DFT results

1. tetragonal CaKAs (space group P4/nmm, No. 129): DFT-PBEsol static ε$_{r}$ 15.4
2. K2LuInO4 (space group P2/m): DFT-PBEsol static ε$_{r}$ 12.9